Computed values

A Zn atom (bonded to 4 O; 2.59 Å from the defect) at interstitial H (charge +1; as a hydroxyl; nearest metals Ga at 2.4 Å, Ga at 2.5 Å, Zn at 2.6 Å, Zn at 2.7 Å and Ga at 2.9 Å) in amorphous In-Ga-Zn oxide (In:Ga:Zn = 1:3:6) was studied in DFT-r2SCAN (remark: not checked against measurements; a learned potential made the glass; without the cell's charged background, about 0.2 eV higher per unit of positive charge; with the core hole its sign may differ), where its Zn 1s binding energy shift without final-state effects, relative to the Zn average in the defect-free film equals 0.04 eV and its Zn 1s binding energy shift in the initial-state approximation, relative to the same atom without the defect equals 0.31 eV.
Within LAK on r2SCAN geometries, an O atom (bonded to 2 In, 1 Ga and 1 Zn; 3.42 Å from the defect) at an O vacancy holding one H (charge -1; as H on metal; the missing O was bonded to 3 In and 1 Zn; nearest metals In at 1.8 Å, In at 2.2 Å, Zn at 2.2 Å, In at 2.3 Å and Zn at 3.7 Å) in amorphous multicomponent oxide with In, Ga and Zn cations in a mole ratio of 2:1:2 (remark: such values missed their lab check; a learned potential made the glass; it may ionize in a larger cell; metals trap two of the electrons, and in HSE06 such forms are almost never as stable as charge +1) is found to have a ¹⁷O quadrupolar coupling constant C_Q of -2.17 MHz.
A surface Al atom (bonded to 4 N; level with the adsorbate-free surface's top heavy atom) beside reacted F2 (split into 2 × F (on Al)) on clean AlN(101̄0) slab (coverage 1.08 per nm²) was studied in r2SCAN ΔSCF on r2SCAN+rVV10 geometries (remark: its lab check passed, but had no case like this; its calibration, in a metal, may not carry over; other products may be lower), where its EB(Al 2p3/2) (adsorbate-free surface E_vac = 0, calibrated to one experimental line) equals 77.83 eV.
Within DFT-r2SCAN, As substituting for Os at the I2 intrinsic stacking fault on (0001) in Os in P6₃/mmc (remark: this method missed its lab check; the reference site may not be converged) is found to have a Δγ per 1% of sites (dilute random solution estimate) of -48.0 mJ/m².
Within RPBE//rev-vdW-DF2, the splitting of CCHCHCHC* into CHCHCHC* + C* on Mo/Si mixed-terminated MoSi₂(110) (tetragonal phase) is found to have a forward barrier Ea,fwd, referenced to the adsorbed reactant of 1.13 eV.
Within r2SCAN with HSE06 band edges, As on Zn's site in MgZn3Se4 in P-43m (an ordered alloy) is found to have a ZPL position for hole capture by a center of charge 0 of 1.75 eV, a relaxation energy E_rel (hole capture, initial charge 0) of 0.88 eV, a mean energy of the phonons coupled to hole capture by a centre of charge 0 of 15 meV, a Huang–Rhys factor (lower bound) for hole capture in the 0 charge state of 57.9, a classical hole capture barrier (q = 0) of 0.21 eV and an emission FWHM at room temperature for hole capture in charge state 0 of 0.51 eV.
Within DFT-HSE06, Ga vacancy point defect near the junction of GaN(0001) and Al₀.₅Ga₀.₅N lattice-coherent with it in the plane (1.0 Å into the Al0.5Ga0.5N from interface 2, the N face, (000-1), of GaN against Al0.5Ga0.5N, at a site bonded to 4 N) (remark: one site in one model; this method missed its lab check) is found to have a trap energy ET − EV for the -1/-2 transition, with respect to the Al₀.₅Ga₀.₅N valence band of 2.09 eV, a (-1/-2) charge transition level below the CBM of Al₀.₅Ga₀.₅N of 2.06 eV, a trap energy ET − EV for the -2/-3 transition, with respect to the GaN valence band of 2.08 eV, a (-2/-3) charge transition level below the CBM of GaN of 1.14 eV, a trap energy ET − EV for the -2/-3 transition, with respect to the Al₀.₅Ga₀.₅N valence band of 2.44 eV and a (-2/-3) charge transition level below the CBM of Al₀.₅Ga₀.₅N of 1.71 eV.
A Ga atom (bonded to 4 O; 3.79 Å from the defect) at an O vacancy (charge 0; the missing O was bonded to 1 Ga and 2 Zn; nearest metals Ga at 1.5 Å, Zn at 1.6 Å, Zn at 1.8 Å, Zn at 2.9 Å and Zn at 3.8 Å) in non-crystalline Ga-Zn oxide of metal composition Ga:Zn = 1:1 was studied in HSE06 on r2SCAN geometries (remark: such values missed their lab check; a learned potential made the glass), where its ⁷¹Ga C_Q equals 15.8 MHz.